[PBEsol] lead manganese gallium oxide (Pb2MnGa2O6) [R-3m], pressure: 5 GPa: near-Fermi-level density of states (DOS, window half-width ≈ 0.4 eV) = 0.340 states/eV per atom, spin polarisation in the vicinity of the Fermi level = -41.89 %, maximum atom-resolved spin moment = 2.248 μ_B
[LDA] WSn3S7Te [Pm]: near-Fermi-level density of states (DOS, window half-width ≈ 0.4 eV) = 0.274 states/eV per atom
[r2SCAN+rVV10] Ni-Pd-In compound NiPd8In5 [Amm2], constrained to the NiAg8In5 lattice: near-Fermi-level density of states (DOS, window half-width ≈ 0.4 eV) = 0.560 states/eV per atom
[HSE06+D3(BJ)] TiSn3TeS7 [Pm], constrained to the ZrSn3TeS7 lattice: near-Fermi-level density of states (DOS, window half-width ≈ 0.4 eV) = 0.095 states/eV per atom
[HSE06+D3(BJ)] V2Sn3Te10 [C2/m]: near-Fermi-level density of states (DOS, window half-width ≈ 0.4 eV) = 0.370 states/eV per atom, spin polarisation in the vicinity of the Fermi level = 0.27 %, maximum atom-resolved spin moment = 1.972 μ_B
[r2SCAN] Ta-Ti-V-W compound TaTi3V6W2 [R-3m], R-3m ordering, 12% unlike pairs: near-Fermi-level density of states (DOS, window half-width ≈ 0.4 eV) = 1.510 states/eV per atom, E − E(R3m ordering) = 0.623 meV/atom
[PBEsol] CoRh3Bi4P4 [P1]: near-Fermi-level density of states (DOS, window half-width ≈ 0.4 eV) = 0.253 states/eV per atom
[BEEF-vdW] Pd-Ni compound Pd4Ni [R-3m], nonmagnetic calculation: near-Fermi-level density of states (DOS, window half-width ≈ 0.4 eV) = 2.065 states/eV per atom, total energy relative to the FM-initialised calculation = 155.2 meV per Ni atom